Calculated properties

OH-terminated m-ZrO2(-111) (4.5 bridging OH nm⁻²), C atom (bonded to 2 C and N) of intact adsorbed aniline, surface coverage 0.75 nm⁻²
functional: PBEsol ΔSCF on r²SCAN+rVV10 geometries
remark: its lab check passed, but had no case like this; a bond of the surface opens
C 1s core ionization energy (relative to the vacuum level of the surface with no adsorbate, calibrated using one experimental peak): 290.60 eV

bare InP(110) surface, F atom (bonded to P of the surface) of reacted F2 (split into F (on P) and F (on In)), surface coverage 0.68 nm⁻²
functional: HSE06 ΔSCF on r²SCAN+rVV10 geometries
remark: its lab check passed, but had no case like this; other products may be lower
F 1s core ionization energy (relative to the vacuum level of the surface with no adsorbate, calibrated using one experimental peak): 690.70 eV